Calculated properties

Li2YNpTe4 in No. 10 | r2SCAN+rVV10 | effective mass of electrons: 0.42 m0
Al2SeSBr2 in No. 8 | r2SCAN+rVV10 | effective mass of electrons: 0.50 m0